We ran r2SCAN+rVV10 on monoclinic ordered ZnSnSb₀.₅As₁.₅ in C2 and found that its per-atom electron population of the occupied Zn(3d) states is 10, its Zn 3d-band center vs. VBM (occupied states) is -7.21 eV, its per-atom electron population of the occupied Sn(5s) states is 1.3, its Sn 5s-band center vs. VBM (occupied states) is -8.19 eV, its per-atom electron population of the occupied Sn(5p) states is 2.3 and its per-atom electron population of the occupied Sb(5s) states is 1.7.
When orthorhombic Hf₂ZrZnN in Cmcm is calculated with r2SCAN, the per-atom electron population of the occupied Hf(5d) states is 3.0, the hafnium 5d band centre (filled states only, Fermi level at zero) is -2.18 eV, the per-atom electron population of the occupied Zr(4d) states is 3.0, the zirconium 4d band centre (filled states only, Fermi level at zero) is -2.07 eV, the per-atom electron population of the occupied Zn(3d) states is 9.9 and the zinc 3d band centre (filled states only, Fermi level at zero) is -7.28 eV.
We ran r2SCAN on tetragonal Ag₃Au₄Ge in I4/mmm and found that its per-atom electron population of the occupied Ge(4p) states is 2.9 and its germanium 4p band centre (filled states only, Fermi level at zero) is -4.02 eV.
When triclinic SiP₂O₇ in P-1 is calculated with r2SCAN, the per-atom electron population of the occupied Si(3p) states is 1.0, the Si 3p-band center vs. VBM (occupied states) is -7.08 eV, the per-atom electron population of the occupied P(3p) states is 1.1, the P 3p-band center vs. VBM (occupied states) is -6.04 eV, the per-atom electron population of the occupied O(2p) states is 5.1 and the O 2p-band center vs. VBM (occupied states) is -3.36 eV.
When hexagonal Sn₅Sb in P6/mmm is calculated with r2SCAN, the per-atom electron population of the occupied Sb(5p) states is 3.2 and the antimony 5p band centre (filled states only, Fermi level at zero) is -3.12 eV.
We ran r2SCAN on monoclinic Th₂Mn₂Si₂C in C2/m and found that its per-atom electron population of the occupied Th(6d) states is 2.8, its per-atom electron population of the occupied Th(5f) states is 0.5, its thorium 5f band centre (filled states only, Fermi level at zero) is -1.96 eV, its per-atom electron population of the occupied Mn(3d) states is 5.6, its manganese 3d band centre (filled states only, Fermi level at zero) is -2.79 eV and its per-atom electron population of the occupied Si(3p) states is 3.0.
When monoclinic ordered Sr₀.₅Ca₁.₅Ni in C2/m is calculated with r2SCAN+rVV10, the per-atom electron population of the occupied Ni(3d) states is 9.1 and the nickel 3d band centre (filled states only, Fermi level at zero) is -1.67 eV.
When TlCdVBr6 in C2 is calculated with r2SCAN+U+rVV10, the per-atom electron population of the occupied Tl(6s) states is 2.0, the Tl 6s-band center vs. VBM (occupied states) is -3.36 eV, the per-atom electron population of the occupied Tl(6p) states is 0.8, the per-atom electron population of the occupied Cd(4d) states is 10, the Cd 4d-band center vs. VBM (occupied states) is -7.44 eV and the per-atom electron population of the occupied V(3d) states is 3.4.